At the G0W0@ωB97X-D3(BJ)//ωB97X-D3(BJ) level, gaseous Si(NMe2)3(OiPr) (name: tris(dimethylamino)(isopropoxy)silane) shows an EB of occupied level 1 (numbered from the HOMO, degenerate levels grouped) of 8.1 eV, an EB of occupied level 2 (numbered from the HOMO, degenerate levels grouped) of 8.6 eV, an EB of occupied level 3 (numbered from the HOMO, degenerate levels grouped) of 10.3 eV, an EB of occupied level 4 (numbered from the HOMO, degenerate levels grouped) of 11.0 eV, an EB of occupied level 5 (numbered from the HOMO, degenerate levels grouped) of 12.1 eV and an EB of occupied level 6 (numbered from the HOMO, degenerate levels grouped) of 12.8 eV.
At the HSE06-D3(BJ)//r2SCAN+rVV10 level, the reaction Hf* + TMEDA(g) → Hf(TMEDA)* (TMEDA = tetramethylethylenediamine) at a top Hf atom (originally bonded to 6 F; already out on the surface, 6.3 Å from its lattice site) on surface-fluorinated monoclinic HfO2(-111) (F coverage: 18.3 atoms/nm²) (in a rebuilt form of the surface, 1.31 nm² cell) (remark: not checked against measurements; the surface has many rebuilt forms, and lower ones may exist; the surface is metastable, as it has a lower form) shows a reaction energy ΔE for taking up the ligand of -2.73 eV.
According to r2SCAN, an H atom (neighbours Zn at 1.62 Å (which has 3 O), In at 1.93 Å (4 O), In at 2.22 Å (3 O); nearest O at 2.50 and 2.55 Å) at an O vacancy holding one H (charge -1; as H on metal; the missing O was bonded to 3 In; nearest metals In at 1.7 Å, In at 1.7 Å, In at 2.2 Å, Zn at 3.1 Å and Zn at 3.3 Å) in amorphous InGaZnO4 of low density (4.75 g/cm³) (remark: such values missed their lab check, which had only other elements; a learned potential made the glass; it may ionize in a larger cell; metals trap two of the electrons, and in HSE06 such forms are almost never as stable as charge +1; the sign means little, as η is near 1) has a ²H C_Q of -0.050 MHz and an asymmetry parameter of the nuclear quadrupole interaction of 0.93.
According to HSE06 on r2SCAN geometries, a Zn atom (bonded to 4 O; 3.57 Å from the defect) at interstitial H (charge -1; as H on metal; nearest metals Zn at 1.7 Å, Zn at 1.7 Å, In at 3.2 Å, In at 3.2 Å and Zn at 3.5 Å) in a-In–Ga–Zn–O with cation ratio In:Ga:Zn = 2:1:2 (remark: such values missed their lab check; a learned potential made the glass; usually not the lowest form at this charge) has a C_Q(⁶⁷Zn) of 22.5 MHz.